Calculated properties

Al(C2H5)(EtCp) adsorbed on Al-terminated RuAl(100) | rev-vdW-DF2 | smallest bond length between Al of the adsorbate and Ru of the surface: 2.51 angstrom | shortest Al-Al bond length at the adsorbate/surface interface: 2.52 angstrom | smallest bond length between C of the adsorbate and Al of the surface: 2.12 angstrom | r_max(Al–C), adsorbate-internal bonds: 2.15 angstrom | longest C-C bond length in the adsorbate: 1.60 angstrom
Al(Me-amd) adsorbed on Ru(10-15), Me-amd: N,N'-dimethylacetamidinate | rev-vdW-DF2 | smallest bond length between Al of the adsorbate and Ru of the surface: 2.52 angstrom | smallest bond length between N of the adsorbate and Ru of the surface: 2.07 angstrom | smallest bond length between C of the adsorbate and Ru of the surface: 2.26 angstrom | r_max(Al–N), adsorbate-internal bonds: 2.03 angstrom | r_max(C–N), adsorbate-internal bonds: 1.47 angstrom | Al–C bond length in the adsorbate: 2.48 angstrom